We ran transition-state theory on optB88-vdW//r²SCAN+rVV10 (no better than guessing on published processes) on the initial uptake of HfCl4 after the inhibitor butanethiol (100 Pa; a full layer wherever it stays) on bare TiN(100) versus amorphous SiO2 with 4.1 OH per nm² (precursor at 10 Pa) (remark: r2SCAN+rVV10 missed its lab check on sticking probabilities; first steps on ideal surfaces, not a film's selectivity; one patch of a glass that a learned potential made; the slab has a lower form; this approach missed its lab check on selectivity; uptake on TiN(100) is rough) and found that its lg of the uptake rate on TiN(100) relative to that on SiO2, at 150 °C is -32.4, its lg of the uptake rate on TiN(100) relative to that on SiO2, at 250 °C is -27.2 and its lg of the uptake rate on TiN(100) relative to that on SiO2, at 350 °C is -23.8.